Calculated properties

| formula | space group | theory | result |
|---|---|---|---|
| rhombohedral LiMoN2 | #160 | DFT (PBE) | volume 9.7 A^3/atom |
| monoclinic BiSb(PO4)2 | #6 | r2SCAN meta-GGA | magnetic moment per atom 0.00 μB per atom |